Simulation summary

compound & symmetry & functional & result \\
\hline
C$_{12}$H$_{17}$NO$_{4}$ & P$\bar{1}$, #2 & r2SCAN+rVV10 & electron occupation of the 2p subshell per nitrogen atom 3.4; N 2p-band center vs. VBM (occupied states) -6.42 eV \\
Sc$_{4}$SbN$_{2}$S & P$\bar{6}$m2, #187 & r²SCAN & electron occupation of the 2p subshell per nitrogen atom 4.2; normalized first moment of the occupied N 2p projected density of states about E$_{F}$ -4.33 eV; electron occupation of the 3p subshell per sulfur atom 4.8; normalized first moment of the occupied S 3p projected density of states about E$_{F}$ -4.82 eV \\
Ni$_{6}$SnSb & P4/mmm, #123 & r²SCAN & electron occupation of the 3d subshell per nickel atom 8.9; normalized first moment of the occupied Ni 3d projected density of states about E$_{F}$ -2.03 eV; electron occupation of the 5s subshell per tin atom 1.5; normalized first moment of the occupied Sn 5s projected density of states about E$_{F}$ -8.82 eV; electron occupation of the 5p subshell per tin atom 3.0; normalized first moment of the occupied Sn 5p projected density of states about E$_{F}$ -4.77 eV \\
PdCuGa$_{6}$ & C2/m, #12 & r²SCAN & electron occupation of the 4p subshell per gallium atom 2.0; normalized first moment of the occupied Ga 4p projected density of states about E$_{F}$ -3.78 eV \\
Cs$_{2}$ScGaTe$_{4}$ & Fddd, #70 & r2SCAN+rVV10 & electron occupation of the 4p subshell per gallium atom 2.0; electron occupation of the 5s subshell per tellurium atom 1.8; Te 5s-band center vs. VBM (occupied states) -10.26 eV; electron occupation of the 5p subshell per tellurium atom 4.7; Te 5p-band center vs. VBM (occupied states) -1.55 eV \\
La$_{2}$RhPt$_{3}$As$_{4}$ & P$\bar{4}$m2, #115 & r²SCAN & electron occupation of the 5d subshell per platinum atom 8.8; normalized first moment of the occupied Pt 5d projected density of states about E$_{F}$ -4.06 eV; electron occupation of the 4s subshell per arsenic atom 1.6; normalized first moment of the occupied As 4s projected density of states about E$_{F}$ -11.82 eV; electron occupation of the 4p subshell per arsenic atom 3.5; normalized first moment of the occupied As 4p projected density of states about E$_{F}$ -4.46 eV \\
Y$_{2}$MgZn$_{7}$ & P$\bar{4}$m2, #115 & r²SCAN & electron occupation of the 4d subshell per yttrium atom 2.7; normalized first moment of the occupied Y 4d projected density of states about E$_{F}$ -1.83 eV; electron occupation of the 3d subshell per zinc atom 10; normalized first moment of the occupied Zn 3d projected density of states about E$_{F}$ -7.41 eV \\
Y$_{2}$PtAgGa$_{4}$ & Amm2, #38 & r²SCAN & electron occupation of the 4s subshell per gallium atom 1.1; normalized first moment of the occupied Ga 4s projected density of states about E$_{F}$ -6.95 eV; electron occupation of the 4p subshell per gallium atom 2.3; normalized first moment of the occupied Ga 4p projected density of states about E$_{F}$ -3.21 eV \\
Fr$_{2}$PdO$_{2}$ & Immm, #71 & r²SCAN & electron occupation of the 4d subshell per palladium atom 8.7; Pd 4d-band center vs. VBM (occupied states) -2.30 eV; electron occupation of the 2p subshell per oxygen atom 5.1; O 2p-band center vs. VBM (occupied states) -2.57 eV \\
TaNbVRu & F$\bar{4}$3m, #216 & r²SCAN & electron occupation of the 5d subshell per tantalum atom 3.9; normalized first moment of the occupied Ta 5d projected density of states about E$_{F}$ -2.46 eV; electron occupation of the 4d subshell per niobium atom 4.2; normalized first moment of the occupied Nb 4d projected density of states about E$_{F}$ -2.48 eV; electron occupation of the 3d subshell per vanadium atom 4.0; normalized first moment of the occupied V 3d projected density of states about E$_{F}$ -1.37 eV \\
C13H13N5S & P-1 & r2SCAN+rVV10 & electron occupation of the 2p subshell per carbon atom 2.6; C 2p-band center vs. VBM (occupied states) -5.15 eV; electron occupation of the 1s subshell per hydrogen atom 0.6; H 1s-band center vs. VBM (occupied states) -6.28 eV; electron occupation of the 2p subshell per nitrogen atom 3.5; N 2p-band center vs. VBM (occupied states) -4.31 eV \\
La$_{4}$AsPS$_{2}$ & P2/m, #10 & r2SCAN+rVV10 & electron occupation of the 5d subshell per lanthanum atom 2.0; electron occupation of the 4f subshell per lanthanum atom 0.2; normalized first moment of the occupied La 4f projected density of states about E$_{F}$ -2.41 eV; electron occupation of the 4s subshell per arsenic atom 1.4; normalized first moment of the occupied As 4s projected density of states about E$_{F}$ -10.49 eV; electron occupation of the 4p subshell per arsenic atom 3.7 \\